Calculated properties

| compound | space group | functional | bulk modulus K [GPa] |
|---|---|---|---|
| AlBP₂ | R3m | DFT (PBEsol) | 108 |